Q: What does MS-B86bl give for ZrSi2 (Cmcm)?
A: The DOS within ~0.2 eV of EF is 0.233 states/eV per atom.

Task: estimate the HSE06 result for ZrAu₄ (I4/m).
Answer: DOS within ~0.2 eV of EF 0.266 states/eV per atom

Task: estimate the HSE06 result for BaCdSn (P63/mmc).
Answer: DOS within ~0.2 eV of EF 0.105 states/eV per atom, Hill shear modulus 25.83 GPa, polycrystalline Young's modulus (Hill) 61.76 GPa, elastic stiffness constant C11 88.65 GPa, elastic stiffness constant C12 21.96 GPa and elastic stiffness constant C13 17.56 GPa

Q: What does HSE06 give for Y₂IrPdC (P4/mmm)?
A: The DOS within ~0.2 eV of EF is 0.348 states/eV per atom, the Hill shear modulus is 62.41 GPa, the polycrystalline Young's modulus (Hill) is 161.2 GPa, the elastic stiffness constant C11 is 212.0 GPa, the elastic stiffness constant C12 is 49.39 GPa and the elastic stiffness constant C13 is 52.53 GPa.

Task: estimate the HSE06 result for Ag₅Sn (C2) ((100)-plane biaxial strain: -3%, cell clamped out of plane) (remark: doubtful: this method may have relaxed the cell to another structure than the given one).
Answer: DOS within ~0.2 eV of EF 0.211 states/eV per atom, ΔE vs. the undeformed cell 21.33 meV atom⁻¹ and avg. in-plane stress (+ = tension) -6.807 GPa

Task: estimate the mBEEF result for Mg2Sc2Au2AgZn (P-4m2).
Answer: DOS within ~0.2 eV of EF 0.521 states/eV per atom

Q: What does r²SCAN give for Ga₅N₄Sb (Cm) (remark: doubtful)?
A: The DOS within ~0.2 eV of EF is 0.094 states/eV per atom.

Task: estimate the LDA result for TaNbMo₈ (Cmmm) ((001) in-plane biaxial strain of -1%).
Answer: DOS within ~0.2 eV of EF 0.493 states/eV per atom